Calculated properties

## HfO2 with the monoclinic P21/c structure, Gd acceptors on 6.25% of the cation sublattice, O-site vacancies (1.56%) providing charge compensation, 0% biaxial strain relative to the polar phase's (001) plane, lowest-energy orientation for this phase, one Hf30Gd2O63 SQS cell
HSE06 on r2SCAN+rVV10 geometries results
remark: not checked against measurements
energy relative to the polar Pca21 film: -42.4 meV per formula unit

## Fe/m-HfO2(-111) (single adatom, clean surface)
r2SCAN+rVV10 results
remark: this method missed its lab check on metal adatoms; the adatom is metastable, as it's lower once it enters or rearranges the surface; functionals disagree on its spin
adsorption energy from the free atom (negative if bound): -2.230 eV

## *SiIN(CH3)2 → *SiN(CH3)2 + *I on Mo5Si3(110) (Si-terminated)
RPBE//rev-vdW-DF2 results
activation barrier from the adsorbed reactant: 0.11 eV

## gaseous PdF(acac), name: (acetylacetonato)fluoropalladium
binary-encounter-Bethe (BEB) theory on Hartree-Fock orbitals with an ωB97M-V threshold results
remark: not checked against measurements
total electron-impact ionization cross section at 10 eV: 0.133 Å²
total electron-impact ionization cross section at 12 eV: 0.435 Å²
total electron-impact ionization cross section at 15 eV: 1.36 Å²
total electron-impact ionization cross section at 20 eV: 4.57 Å²
total electron-impact ionization cross section at 30 eV: 10.4 Å²
total electron-impact ionization cross section at 50 eV: 16.1 Å²

## the gas-phase protolysis Ni(EtCp)2 + HCOOH → Ni(EtCp)(HCOO) + EtCpH, EtCpH: 1-ethylcyclopentadiene
PW6B95-D3(BJ)//ωB97X-D3(BJ) results
remark: the same calculation in ωB97M-V missed its lab check on activation energies
activation enthalpy at 298 K (from separated reactants, triplet path): 66.7 kJ/mol

## fluorinated m-HfO2(-111) with 18.3 F/nm², reaction Hf(tfac)3* + F* → Hf vacancy + HfF(tfac)3(g) (tfac = trifluoroacetylacetonate) at a top Hf atom (originally bonded to 6 F; already out on the surface, 6.3 Å from its lattice site), rebuilt surface structure, A_cell = 1.31 nm²
rev-vdW-DF2//r2SCAN+rVV10 results
remark: not checked against measurements; a state may be metastable; crowded by its periodic images; the surface has many rebuilt forms, and lower ones may exist; the surface is metastable, as it has a lower form
desorption energy of the etch product: 2.45 eV

## reaction SiH3N(CH3)2* → N(CH3)2* + SiH3* on Si-terminated CoSi2(111) precovered with 6.3 CH2CHCH2 per nm², 1.12 nm² surface supercell
harmonic transition-state theory on RPBE//rev-vdW-DF2 results
remark: the surface itself rearranges; the barrier may be too high, as the path starts above the reactants' lowest state; the layer rearranges into a higher form than its reference, and a lower one may exist; the search may have missed a lower arrangement of the layer; the barrier may be too low, as DFT didn't follow the whole path; a lower path may have been missed; may be too fast, as any rise to the separated fragments isn't counted; the reactant is unbound in this method, so this means little
log10 of the forward rate constant in s⁻¹ (200 °C): -84.5
log10 of the forward rate constant in s⁻¹ (300 °C): -68.2
log10 of the forward rate constant in s⁻¹ (400 °C): -56.9

## otherwise hydrogen-terminated Ge(001) 2x1 surface, reaction SiH3Cl(g) → SiH3* + Cl* (dissociative adsorption; SiH3 goes to the Ge atom and Cl to the Sn atom) at the two atoms of one dimer (bare Ge and bare Sn), surface cell area 2.56 nm²
r2SCAN+rVV10 results
length of the new Si-Ge bond in the product: 2.38 Å
length of the new Cl-Sn bond in the product: 2.37 Å

## gas-phase reaction Al(C2H5)Cl2 + HCl → AlCl3 + C2H6
PW6B95-D3(BJ)//ωB97X-D3(BJ) results
remark: the same calculation in ωB97M-V missed its lab check on activation energies
activation enthalpy at 298 K (from separated reactants, singlet path): 6.4 kJ/mol

## amorphous HfO2 on amorphous In3GaZn2O8, Zn atom (bonded to 3 O at 1.85 to 1.94 Å; 2.1 Å from the defect's centre; 1.5 Å into the amorphous In3GaZn2O8 from the interface) at an O vacancy (charge +2; 0.5 Å into the amorphous In3GaZn2O8 from the interface) in a stack
HSE06 ΔSCF results
remark: atoms' shifts narrowly missed their lab check; one small model of the interface; includes a wider rearrangement of the stack
core-level Zn 2p binding-energy shift (relative to the mean line inside the amorphous In3GaZn2O8 without the defect): 1.28 eV

## H abstraction from H2O2* forming OOH* and H* on Rh(111) functionalized with 1.9 acac per nm², 1.57 nm² cell, acac: acetylacetonate
harmonic transition-state theory on r2SCAN+rVV10//rev-vdW-DF2 results
remark: the same calculation in rev-vdW-DF2 missed its lab check on clean surfaces' barriers; an adsorbed state may be short-lived; only an estimate, as no saddle converged; the slab's lower magnetic state isn't used; may be too fast, as any rise to the separated fragments isn't counted; a reactant or product has no intact minimum; further bonds break past the saddle
log10 of the forward rate constant in s⁻¹ (200 °C): 8.6
log10 of the forward rate constant in s⁻¹ (300 °C): 9.4
log10 of the forward rate constant in s⁻¹ (400 °C): 10.0

## bixbyite In2O3 [Ia-3], Ga on In's site, S6-symmetric In site, neutral
HSE06 (partly with r2SCAN force constants) + T-matrix results
remark: not checked against measurements
lowest resonant phonon-scattering frequency (sharp or broad, from the scattering phase shifts): 3.9 THz